Task: estimate the r2SCAN meta-GGA result for Mg substituting for Cu in tetragonal BeCu2I4 in I-42m, no. 121 (1 of 10 replaced) (remark: doubtful).
Answer: maximum local spin moment 0.420 μB

Task: estimate the DFT (PBEsol) result for the (0 0 1) surface of tetragonal Mn2Ge in I4/mmm, no. 139 (12.3 Å thick film).
Answer: maximum local spin moment 2.510 μB

Q: What does HSE06 hybrid DFT give for monoclinic Rb11SrK4Zn8Ge8 in Cm, no. 8?
A: The maximum local spin moment is 0.025 μB.

Q: What does HSE06 hybrid DFT give for the (1 0 0) surface of orthorhombic Ti2VO6 in Pnnm, no. 58 (7.0 Å thick film)?
A: The maximum local spin moment is 0.811 μB.

Task: estimate the HSE06 hybrid DFT result for cubic Sr2TiRuO6 in Fm-3m, no. 225.
Answer: maximum local spin moment 1.508 μB

Task: estimate the EV93 result for the (1 0 0) surface of gadolinium orthoaluminate perovskite (8.0 Å thick film).
Answer: maximum local spin moment 6.757 μB

Q: What does HSEsol give for the (1 1 0) surface of cubic Ra2LaOsO6 in Fm-3m, no. 225 (9.1 Å thick film) (remark: not the ground state)?
A: The maximum local spin moment is 1.655 μB.

Experimentally, CeAu2Ge2 (I4/mmm) has an ordered moment of 1.88 μB (for Ce).
Q: What does DFT (PBEsol) give for CeAu2Ge2 in Fmmm?
A: The maximum local spin moment is 0.682 μB.

Task: estimate the DFT (PBEsol) result for a neutral missing H atom (site 2 of 2) in monoclinic CsH4AlO2F4 in C2/c, no. 15 (24 atoms/cell) (remark: doubtful: differences from other cells or methods may come from unequal k-meshes, smearings or other settings).
Answer: maximum local spin moment 0.372 μB

Task: estimate the HLE17 result for the (11-20) surface of rhombohedral FrRuF6 in R-3m, no. 166 (12.2 Å thick film).
Answer: maximum local spin moment 2.210 μB

Q: What does optPBE-vdW give for the (1 0 0) surface of monoclinic CaMnF6 in C2/m, no. 12 (3.9 Å thick film)?
A: The maximum local spin moment is 2.631 μB.

Task: estimate the TASK result for the (0 0 1) surface of tetragonal cerium orthoniobate (11.2 Å thick film).
Answer: maximum local spin moment 0.999 μB